Calculated properties

crystal; space group; case; functional; remark; ΔEf [eV atom⁻¹]
Ti2SbP2; P6_3/mmc; -; vdW-DF2; doubtful: it includes the strain energy of another functional's geometry; -0.30
GeBiSbS4; -; sheet; GGA-PBEsol; -; -0.27
GeSc2TiO6; R3; -; RPBE; -; -2.82
half-Heusler HfNiSi; -; -; PET-OMat-S (machine-learned potential); -; -0.81
RbPtNiF5; Imma; -; PBE+U; -; -2.17
ordered Ge0.5Si2.5N4; Pm; -; vdW-DF-C09; doubtful: it includes the strain energy of another functional's geometry; -1.17
Cu2CaSnSe4; I-42m; -; MACE-MPA-0 (machine-learned potential); -; -0.65
Sn3Ge4Se4Te3; R3m; -; GGA-PBEsol; -; -0.25
Ta2Cl; C2/m; -; PET-MAD-S 1.6 (machine-learned potential); -; -0.22
IrPt3GeSi3; Pm; -; GGA-PBE; -; -0.64
B4N3As; Imm2; -; PBE+D3(BJ); -; -0.22
Pb3Si3C2; P3m1; -; PET-OMAD-S (machine-learned potential); -; 1.53